* InAlPSb in P3m1, No. 156, neutral Al-on-Sb antisite, 36-atom cell, from the pure elements: LAK (remark: doubtful: it includes the strain energy of another functional's geometry) formation energy E_f 0.95 eV
* NiAu2Zn in P4/mmm, No. 123, neutral Au monovacancy, 32-atom cell, from the pure elements: HSE06 (remark: doubtful: it includes the strain energy of another functional's geometry) formation energy E_f 1.16 eV
* Si5Ge3Sn2 in Cm, neutral Sn vacancy (next to 4 Ge), 30-atom cell, from the pure elements: optB88-vdW (remark: doubtful: it includes the strain energy of another functional's geometry) formation energy E_f 1.64 eV
* Ta5Al3 in Fmmm, No. 69, neutral B at an interstitial site, 32-atom cell, Al-rich: PET-MAD-S 1.6 (machine-learned potential) formation energy E_f 0.27 eV
* ZrPdIn5 in P4/mmm, neutral Zr-on-Pd antisite, 28-atom cell, from the pure elements: PBEsol formation energy E_f 1.62 eV
* Mn3CuAl4 in P4/mmm, No. 123, neutral Al monovacancy (next to 4 Al, 4 Cu and 4 Mn), 32-atom cell, from the pure elements: PET-OMat-S (machine-learned potential) formation energy E_f 1.98 eV
* La2Rh2Au in P4/mbm, neutral La-on-Au antisite, 30-atom cell, from the pure elements: r2SCAN formation energy E_f 0.84 eV
* Y3Zn2Al3 in Cmcm, No. 63, neutral Y self-interstitial, 48-atom cell, from the pure elements: r2SCAN formation energy E_f 1.98 eV
* AuAgSb in F-43m, No. 216, neutral Sb-on-Au antisite, 24-atom cell, from the pure elements: HSE06 (remark: doubtful: it includes the strain energy of another functional's geometry) formation energy E_f 1.07 eV
* TaNb3VN5 in Amm2, neutral N vacancy (site 1 of 5), 50-atom cell, from the pure elements: r2SCAN formation energy E_f 4.00 eV
* Mo3VS5Se3 in P3m1, No. 156, neutral S monovacancy (site 2 of 5), 36-atom cell, from the pure elements: r2SCAN (remark: doubtful: it includes the strain energy of another functional's geometry) formation energy E_f 3.17 eV
* Ag2CdSnSe4 in Pm, neutral Sn-on-Cd antisite, 32-atom cell, from the pure elements: r2SCAN formation energy E_f 0.28 eV
* Pd3CuO6 in R3, No. 146, neutral Cu-on-Pd antisite (site 1 of 3), 40-atom cell, from the pure elements: HSE06 (remark: doubtful: it includes the strain energy of another functional's geometry) formation energy E_f -0.20 eV
* Y2ScAs2 in P4/mbm, No. 127, neutral As self-interstitial, 30-atom cell, from the pure elements: MACE-MPA-0 (machine-learned potential) formation energy E_f -1.06 eV
* Sr2Au4ZnGe3 in P-4m2, No. 115, neutral Ge monovacancy (5-fold site), 30-atom cell, from the pure elements: MACE-MPA-0 (machine-learned potential) formation energy E_f 1.04 eV
* Mg2Zr4CN in P-3m1, No. 164, neutral N-on-C antisite, 32-atom cell, from the pure elements: TM (remark: doubtful: it includes the strain energy of another functional's geometry) formation energy E_f -1.86 eV